Q: What does HSE06 on r2SCAN geometries give for cubic GaSb (F-43m) (fully relaxed (001)[100] shear deformation) (remark: the same calculation in r2SCAN missed its lab check; a rough estimate, from a coarse k-mesh)?
A: The theoretical shear strength estimated at the r2SCAN peak-stress strain is 8.21 GPa.

Task: estimate the DD-PBE0 on HSE06 geometries result for Sr on Zr's site next to Ta on Zr's site in monoclinic ZrO2 (P21/c) (charge -2, spin 1/2, about C1 symmetry, nucleus: Ta with 7 O at 1.95 to 2.27 Å, part of the defect and with the most spin) (remark: transition-metal guests' couplings missed their lab check; much of the isotropic part may be the PAW potential's error; the PAW potential made test molecules' isotropic parts too large; the orbital term is left out, and may be large; the isotropic part lacks core polarization).
Answer: isotropic part a_iso of the ¹⁸¹Ta hyperfine tensor -490 MHz

Task: estimate the LC-ωPBE-D3(BJ)/SMD//B3LYP-D4 result for the aqueous cleavage of the Si-Si bond of Si(SiH3)2(OH)-SiH3 (a cluster model of silicon) by OH⁻ (no further explicit waters, etchant at 1 mol/L, associative path) (remark: this method missed its lab check; with so few waters the barrier may be far off).
Answer: ΔG‡(25 °C, largest rise from reactants or any earlier minimum) 62.3 kJ/mol and log10 of the reaction rate per bond in 1/s from the Eyring equation at 25 °C with 1 M etchant 1.9

Q: What does DFT-r2SCAN give for grain boundary diffusion of Ti along the Σ5 (210)[001] symmetric tilt grain boundary in fcc Cu (remark: this method missed its lab check)?
A: The ΔE_sub of Ti relative to the most stable Ti state there is 0.00 eV, the energy of the Ti_Cu–v_Cu pair above the most favourable Ti configuration there is 0.01 eV and the excess energy of interstitial or interstitialcy Ti over the most favorable Ti state there is 0.12 eV.

Q: What does LAK on r2SCAN geometries give for an O atom (bonded to 2 Ga and 1 Zn; 3.11 Å from the defect) at interstitial H (charge -1; as H on metal; nearest metals Ga at 1.6 Å, Ga at 2.3 Å, Ga at 2.6 Å, Ga at 3.0 Å and Ga at 3.2 Å) in amorphous gallium-zinc oxide (5:1 Ga:Zn) (remark: such values missed their lab check; a learned potential made the glass; usually not the lowest form at this charge)?
A: The ¹⁷O C_Q is 3.93 MHz.

Q: What does DFT-r2SCAN give for Ga-site As at the 30° P-core Shockley partial in cubic GaP (F-43m) (Burgers vector 1/6⟨112⟩, line along ⟨110⟩, glide plane (111), core structure: glide set, with its core atoms paired along the line, one defect per 15.4 Å of line)?
A: The distance between arsenic and its closest atom in the bulk, charge +1 is 2.44 Å, the q_Löwdin(As), bulk, defect charge +1 is 0.32 e and the Hirshfeld moment on the As atom in the bulk crystal (q = +1) is 0.10 μ_B.

Q: What does PBEsol ΔSCF on r2SCAN+rVV10 geometries give for a surface Al atom (bonded to 5 O, and to O of the adsorbate; 1.9 Å below the adsorbate-free surface's top heavy atom) beside intact adsorbed Hf(OEt)4 on a-Al2O3 with OH coverage of 7.2 nm⁻² (adsorbed at an areal density of 0.45/nm²) (remark: its lab check passed, but had no case like this; one small patch, and a learned potential made the glass; the surface is metastable, as it has a lower form; a bond of the surface opens)?
A: The Al 2p3/2 relative binding energy (substrate line set to zero) is 0.16 eV.

Q: What does rev-vdW-DF2 give for the reaction IrCl(CO)3* → IrCl(CO)2* + CO* on Al/Ir-terminated IrAl(110) precovered with 5.9 Cl per nm² (1.02 nm² cell) (remark: this method missed its lab check on clean surfaces' barriers; the surface itself rearranges; the layer rearranges into a higher form than its reference, and a lower one may exist; further bonds break past the saddle)?
A: The TS energy vs. gas-phase reactant is -1.73 eV and the transition-state destabilization relative to the clean surface, both energies referenced to the gas (positive = less stable) is 1.21 eV.